1. LiPd2FeO4 (P4/nmm): PBE+U largest spin moment on one atom 4.170 μB
2. IrPt4Al7 (P2/m): GGA-PBE lattice constant a 5.173 Å, lattice constant b 4.335 Å, lattice constant c 9.578 Å, density 9.236 g/cm³, mean distance to the nearest neighbour 2.502 Å, β of the conventional cell 103.5 °
3. A7 elemental antimony, (0001) plane strained biaxially by +2%: GGA-PBE (remark: doubtful) density of states within about 0.2 eV of the Fermi level 0.058 states/eV per atom
4. ScLiAs2O7 (C2, no. 5), uniaxial [100] strain of +2.4%, laterally clamped: GGA-PBE mean electron effective mass 0.57 electron masses